{"compound": "the gas-phase reaction Ti(SiMe3)4 → Ti(SiMe3)3 + SiMe3", "method": "a collision-limit estimate on ωB97M(2)//PBE0-D3(BJ)", "remark": "not checked against measurements", "log10 of an upper bound on the high-pressure rate constant in s⁻¹ (200 °C)": -3.6, "log10 of an upper bound on the high-pressure rate constant in s⁻¹ (300 °C)": 0.6, "log10 of an upper bound on the high-pressure rate constant in s⁻¹ (400 °C)": 3.4}
{"compound": "gas-phase reaction SbMe2(NiPr2) → SbMe2 + NiPr2", "method": "a collision-limit estimate on ωB97M-V//PBE0-D3(BJ)", "remark": "not checked against measurements", "log10 of an upper bound on the high-pressure rate constant in s⁻¹ (200 °C)": -3.8, "log10 of an upper bound on the high-pressure rate constant in s⁻¹ (300 °C)": 0.3, "log10 of an upper bound on the high-pressure rate constant in s⁻¹ (400 °C)": 3.2}
{"compound": "gas-phase reaction Al(thd)3 → Al(thd)2 + thd", "system": "thd: 2,2,6,6-tetramethyl-3,5-heptanedionato", "method": "a collision-limit estimate on r²SCAN-D4//PBE0-D3(BJ)", "remark": "not checked against measurements; the program warned about an electronic state", "log10 of an upper bound on the high-pressure rate constant in s⁻¹ (200 °C)": -24.9, "log10 of an upper bound on the high-pressure rate constant in s⁻¹ (300 °C)": -16.6, "log10 of an upper bound on the high-pressure rate constant in s⁻¹ (400 °C)": -10.8}
{"compound": "gas-phase reaction Zr(NMe2)4 → Zr(NMe2)3 + NMe2", "method": "a collision-limit estimate on ωB97M-V//PBE0-D3(BJ)", "remark": "not checked against measurements", "log10 of an upper bound on the high-pressure rate constant in s⁻¹ (200 °C)": -21.2, "log10 of an upper bound on the high-pressure rate constant in s⁻¹ (300 °C)": -14.1, "log10 of an upper bound on the high-pressure rate constant in s⁻¹ (400 °C)": -9.1}
{"compound": "gas-phase reaction AlH2(NEt2) → AlH2 + NEt2", "method": "a collision-limit estimate on CCSD(T)//PBE0-D3(BJ)", "remark": "not checked against measurements", "log10 of an upper bound on the high-pressure rate constant in s⁻¹ (200 °C)": -24.8, "log10 of an upper bound on the high-pressure rate constant in s⁻¹ (300 °C)": -17.2, "log10 of an upper bound on the high-pressure rate constant in s⁻¹ (400 °C)": -11.9}
{"compound": "gas-phase reaction MoCl2(OH)3 → MoCl2(OH)2 + OH", "method": "a collision-limit estimate on ωB97M(2)//PBE0-D3(BJ)", "remark": "not checked against measurements", "log10 of an upper bound on the high-pressure rate constant in s⁻¹ (200 °C)": -14.8, "log10 of an upper bound on the high-pressure rate constant in s⁻¹ (300 °C)": -9.1, "log10 of an upper bound on the high-pressure rate constant in s⁻¹ (400 °C)": -5.0}
{"compound": "gas-phase reaction AlH2Ph → AlH2 + Ph", "method": "a collision-limit estimate on ωB97M-V//PBE0-D3(BJ)", "remark": "not checked against measurements", "log10 of an upper bound on the high-pressure rate constant in s⁻¹ (200 °C)": -25.6, "log10 of an upper bound on the high-pressure rate constant in s⁻¹ (300 °C)": -18.0, "log10 of an upper bound on the high-pressure rate constant in s⁻¹ (400 °C)": -12.6}
{"compound": "gas-phase reaction YCp2(CF3) → YCp2 + CF3", "method": "a collision-limit estimate on PBE0-D3(BJ)", "remark": "not checked against measurements", "log10 of an upper bound on the high-pressure rate constant in s⁻¹ (200 °C)": -18.5, "log10 of an upper bound on the high-pressure rate constant in s⁻¹ (300 °C)": -12.0, "log10 of an upper bound on the high-pressure rate constant in s⁻¹ (400 °C)": -7.4}
{"compound": "gas-phase reaction Zr(SiMe3)(NMe2)3 → Zr(NMe2)3 + SiMe3", "method": "a collision-limit estimate on ωB97M(2)//PBE0-D3(BJ)", "remark": "not checked against measurements", "log10 of an upper bound on the high-pressure rate constant in s⁻¹ (200 °C)": -9.9, "log10 of an upper bound on the high-pressure rate constant in s⁻¹ (300 °C)": -4.7, "log10 of an upper bound on the high-pressure rate constant in s⁻¹ (400 °C)": -1.1}
{"compound": "the gas-phase reaction Mo(CO)5(OH2) → Mo(CO)5 + H2O", "method": "a collision-limit estimate on r²SCAN-D4//PBE0-D3(BJ)", "remark": "not checked against measurements", "log10 of an upper bound on the high-pressure rate constant in s⁻¹ (200 °C)": 7.5, "log10 of an upper bound on the high-pressure rate constant in s⁻¹ (300 °C)": 9.0, "log10 of an upper bound on the high-pressure rate constant in s⁻¹ (400 °C)": 10.1}
{"compound": "gas-phase reaction Si(NEt2)(OMe)3 → Si(OMe)3 + NEt2", "method": "a collision-limit estimate on ωB97M-V//PBE0-D3(BJ)", "remark": "not checked against measurements", "log10 of an upper bound on the high-pressure rate constant in s⁻¹ (200 °C)": -27.2, "log10 of an upper bound on the high-pressure rate constant in s⁻¹ (300 °C)": -18.9, "log10 of an upper bound on the high-pressure rate constant in s⁻¹ (400 °C)": -13.1}
{"compound": "gas-phase reaction Cu(MeCp)2 → Cu(MeCp) + MeCp", "method": "a collision-limit estimate on PBE0-D3(BJ)", "remark": "not checked against measurements", "log10 of an upper bound on the high-pressure rate constant in s⁻¹ (200 °C)": -4.3, "log10 of an upper bound on the high-pressure rate constant in s⁻¹ (300 °C)": -0.2, "log10 of an upper bound on the high-pressure rate constant in s⁻¹ (400 °C)": 2.7}
{"compound": "the gas-phase reaction Ru(CO)4(NCMe) → Ru(CO)3(NCMe) + CO", "system": "NCMe: acetonitrile", "method": "a collision-limit estimate on r²SCAN-D4//PBE0-D3(BJ)", "remark": "not checked against measurements", "log10 of an upper bound on the high-pressure rate constant in s⁻¹ (200 °C)": 4.6, "log10 of an upper bound on the high-pressure rate constant in s⁻¹ (300 °C)": 7.0, "log10 of an upper bound on the high-pressure rate constant in s⁻¹ (400 °C)": 8.7}
{"compound": "gas-phase reaction Ti(hmds)(OMe)3 → Ti(OMe)3 + hmds", "system": "hmds: bis(trimethylsilyl)amido", "method": "a collision-limit estimate on r²SCAN-D4//PBE0-D3(BJ)", "remark": "not checked against measurements", "log10 of an upper bound on the high-pressure rate constant in s⁻¹ (200 °C)": -18.1, "log10 of an upper bound on the high-pressure rate constant in s⁻¹ (300 °C)": -10.9, "log10 of an upper bound on the high-pressure rate constant in s⁻¹ (400 °C)": -5.9}
{"compound": "gas-phase reaction Ti(OMe)4(NHMe2) → Ti(OMe)4 + HNMe2", "method": "a collision-limit estimate on PBE0-D3(BJ)", "remark": "not checked against measurements; at the collision or kT/h limit", "log10 of an upper bound on the high-pressure rate constant in s⁻¹ (200 °C)": 13.0, "log10 of an upper bound on the high-pressure rate constant in s⁻¹ (300 °C)": 13.1}
{"compound": "gas-phase reaction SnCl3(NCO) → SnCl3 + NCO", "method": "a collision-limit estimate on ωB97M-V//PBE0-D3(BJ)", "remark": "not checked against measurements", "log10 of an upper bound on the high-pressure rate constant in s⁻¹ (200 °C)": -19.3, "log10 of an upper bound on the high-pressure rate constant in s⁻¹ (300 °C)": -12.8, "log10 of an upper bound on the high-pressure rate constant in s⁻¹ (400 °C)": -8.2}
{"compound": "the gas-phase reaction CH2 → CH + H", "method": "a collision-limit estimate on ωB97M-V//PBE0-D3(BJ)", "remark": "not checked against measurements", "log10 of an upper bound on the high-pressure rate constant in s⁻¹ (200 °C)": -30.5, "log10 of an upper bound on the high-pressure rate constant in s⁻¹ (300 °C)": -22.4, "log10 of an upper bound on the high-pressure rate constant in s⁻¹ (400 °C)": -16.7}
{"compound": "gas-phase reaction Zr(NHtBu)(OMe)3 → Zr(OMe)3 + NHtBu", "method": "a collision-limit estimate on r²SCAN-D4//PBE0-D3(BJ)", "remark": "not checked against measurements", "log10 of an upper bound on the high-pressure rate constant in s⁻¹ (200 °C)": -19.7, "log10 of an upper bound on the high-pressure rate constant in s⁻¹ (300 °C)": -12.6, "log10 of an upper bound on the high-pressure rate constant in s⁻¹ (400 °C)": -7.7}
{"compound": "gas-phase reaction Fe(CO)4(SMe2) → Fe(CO)4 + Me2S", "method": "a collision-limit estimate on ωB97M-V//PBE0-D3(BJ)", "remark": "not checked against measurements; unsure, as CCSD(T) disagrees; a ground state's spin is unsure", "log10 of an upper bound on the high-pressure rate constant in s⁻¹ (200 °C)": 8.3, "log10 of an upper bound on the high-pressure rate constant in s⁻¹ (300 °C)": 10.4, "log10 of an upper bound on the high-pressure rate constant in s⁻¹ (400 °C)": 11.8}
{"compound": "gas-phase reaction YCp2(SMe) → YCp2 + SMe", "method": "a collision-limit estimate on CCSD(T)//PBE0-D3(BJ)", "remark": "not checked against measurements; the program warned about an electronic state", "log10 of an upper bound on the high-pressure rate constant in s⁻¹ (200 °C)": -23.9, "log10 of an upper bound on the high-pressure rate constant in s⁻¹ (300 °C)": -16.4, "log10 of an upper bound on the high-pressure rate constant in s⁻¹ (400 °C)": -11.2}
{"compound": "the gas-phase reaction Ge(CH2SiMe3)Cl3 → GeCl3 + CH2SiMe3", "method": "a collision-limit estimate on CCSD(T)//PBE0-D3(BJ)", "remark": "not checked against measurements", "log10 of an upper bound on the high-pressure rate constant in s⁻¹ (200 °C)": -17.4, "log10 of an upper bound on the high-pressure rate constant in s⁻¹ (300 °C)": -10.8, "log10 of an upper bound on the high-pressure rate constant in s⁻¹ (400 °C)": -6.1}
{"compound": "the gas-phase reaction GaMe2(NHtBu) → GaMe2 + NHtBu", "method": "a collision-limit estimate on r²SCAN-D4//PBE0-D3(BJ)", "remark": "not checked against measurements", "log10 of an upper bound on the high-pressure rate constant in s⁻¹ (200 °C)": -17.5, "log10 of an upper bound on the high-pressure rate constant in s⁻¹ (300 °C)": -10.9, "log10 of an upper bound on the high-pressure rate constant in s⁻¹ (400 °C)": -6.3}
{"compound": "gas-phase reaction InCl3(PMe3) → InCl3 + PMe3", "method": "a collision-limit estimate on CCSD(T)//PBE0-D3(BJ)", "remark": "not checked against measurements", "log10 of an upper bound on the high-pressure rate constant in s⁻¹ (200 °C)": 2.3, "log10 of an upper bound on the high-pressure rate constant in s⁻¹ (300 °C)": 5.1, "log10 of an upper bound on the high-pressure rate constant in s⁻¹ (400 °C)": 7.0}
{"compound": "gas-phase reaction TaCl5(NH3) → TaCl5 + NH3", "method": "a collision-limit estimate on PBE0-D3(BJ)", "remark": "not checked against measurements", "log10 of an upper bound on the high-pressure rate constant in s⁻¹ (200 °C)": 5.3, "log10 of an upper bound on the high-pressure rate constant in s⁻¹ (300 °C)": 7.4, "log10 of an upper bound on the high-pressure rate constant in s⁻¹ (400 °C)": 8.9}
{"compound": "gas-phase reaction MoCl2(NH2)3 → MoCl(NH2)3 + Cl", "method": "a collision-limit estimate on ωB97M-V//PBE0-D3(BJ)", "remark": "not checked against measurements; a ground state's spin is unsure", "log10 of an upper bound on the high-pressure rate constant in s⁻¹ (200 °C)": -16.9, "log10 of an upper bound on the high-pressure rate constant in s⁻¹ (300 °C)": -10.8, "log10 of an upper bound on the high-pressure rate constant in s⁻¹ (400 °C)": -6.5}
{"compound": "gas-phase reaction PdCl2(cod) → PdCl2 + cod", "system": "cod: 1,5-cyclooctadiene", "method": "a collision-limit estimate on r²SCAN-D4//PBE0-D3(BJ)", "remark": "not checked against measurements; spin-orbit coupling is treated only roughly; the program warned about an electronic state", "log10 of an upper bound on the high-pressure rate constant in s⁻¹ (200 °C)": -11.5, "log10 of an upper bound on the high-pressure rate constant in s⁻¹ (300 °C)": -6.1, "log10 of an upper bound on the high-pressure rate constant in s⁻¹ (400 °C)": -2.3}
{"compound": "the gas-phase reaction La(OMe)3 → La(OMe)2 + OMe", "method": "a collision-limit estimate on ωB97M-V//PBE0-D3(BJ)", "remark": "not checked against measurements", "log10 of an upper bound on the high-pressure rate constant in s⁻¹ (200 °C)": -31.9, "log10 of an upper bound on the high-pressure rate constant in s⁻¹ (300 °C)": -23.2, "log10 of an upper bound on the high-pressure rate constant in s⁻¹ (400 °C)": -17.1}
{"compound": "the gas-phase reaction AsBr3 → AsBr2 + Br", "method": "a collision-limit estimate on PBE0-D3(BJ)", "remark": "not checked against measurements", "log10 of an upper bound on the high-pressure rate constant in s⁻¹ (200 °C)": -10.4, "log10 of an upper bound on the high-pressure rate constant in s⁻¹ (300 °C)": -5.6, "log10 of an upper bound on the high-pressure rate constant in s⁻¹ (400 °C)": -2.3}
{"compound": "gas-phase reaction PI3 → PI2 + I", "method": "a collision-limit estimate on r²SCAN-D4//PBE0-D3(BJ)", "remark": "not checked against measurements", "log10 of an upper bound on the high-pressure rate constant in s⁻¹ (200 °C)": -2.3, "log10 of an upper bound on the high-pressure rate constant in s⁻¹ (300 °C)": 1.1, "log10 of an upper bound on the high-pressure rate constant in s⁻¹ (400 °C)": 3.4}
{"compound": "gas-phase reaction PMe2(vinyl) → PMe2 + vinyl", "method": "a collision-limit estimate on ωB97M-V//PBE0-D3(BJ)", "remark": "not checked against measurements", "log10 of an upper bound on the high-pressure rate constant in s⁻¹ (200 °C)": -19.3, "log10 of an upper bound on the high-pressure rate constant in s⁻¹ (300 °C)": -12.6, "log10 of an upper bound on the high-pressure rate constant in s⁻¹ (400 °C)": -7.9}
{"compound": "the gas-phase reaction Cu(hfac)(C2Me2) → Cu(hfac) + butyne", "system": "C2Me2: 2-butyne, butyne: 2-butyne, hfac: hexafluoroacetylacetonato", "method": "a collision-limit estimate on ωB97M(2)//PBE0-D3(BJ)", "remark": "not checked against measurements", "log10 of an upper bound on the high-pressure rate constant in s⁻¹ (200 °C)": -1.7, "log10 of an upper bound on the high-pressure rate constant in s⁻¹ (300 °C)": 1.9, "log10 of an upper bound on the high-pressure rate constant in s⁻¹ (400 °C)": 4.4}
{"compound": "gas-phase reaction InMe2I → InMe2 + I", "method": "a collision-limit estimate on r²SCAN-D4//PBE0-D3(BJ)", "remark": "not checked against measurements", "log10 of an upper bound on the high-pressure rate constant in s⁻¹ (200 °C)": -16.6, "log10 of an upper bound on the high-pressure rate constant in s⁻¹ (300 °C)": -10.8, "log10 of an upper bound on the high-pressure rate constant in s⁻¹ (400 °C)": -6.7}